Computed values

formula & space group & theory & formation energy [eV/atom] \\
\hline
trigonal SrMg$_2$AsBi & No. 156 & PBEsol & -0.75 \\
monoclinic ordered CaGeTe$_{0.5}$Se$_{1.5}$ & No. 6 & PBEsol & -1.00 \\
cubic Ca$_3$NF$_3$ & No. 221 & r2SCAN+D3(BJ) & -3.14 \\
tetragonal ordered Ta$_{0.5}$Nb$_{2.5}$Ru & No. 139 & PBEsol & -0.19 \\